First-principles data

Q: What does TASK give for LiHg2GaS4 (I-4)?
A: The calculated difference between the minimum direct gap and the fundamental gap with the TASK functional is 0.00 eV.

Q: What does TASK give for Zn2GeS4 (Pmn21)?
A: The calculated difference between the minimum direct gap and the fundamental gap with the TASK functional is 0.19 eV.

Task: estimate the TASK result for CdSiS3 (No. 7).
Answer: calculated difference between the minimum direct gap and the fundamental gap with the TASK functional 0.14 eV

Task: estimate the TASK result for Nb2Sr2O7 (No. 63).
Answer: calculated difference between the minimum direct gap and the fundamental gap with the TASK functional 0.01 eV

Task: estimate the TASK result for HfSi2O6 (C2/c).
Answer: calculated difference between the minimum direct gap and the fundamental gap with the TASK functional 0.12 eV

Q: What does TASK give for Au2SiS3 (No. 14)?
A: The calculated difference between the minimum direct gap and the fundamental gap with the TASK functional is 0.35 eV.

Task: estimate the TASK result for Cu2LiSbS4 (No. 121).
Answer: calculated difference between the minimum direct gap and the fundamental gap with the TASK functional 0.00 eV

Q: What does TASK give for PaKO3 (No. 221)?
A: The calculated difference between the minimum direct gap and the fundamental gap with the TASK functional is 0.18 eV.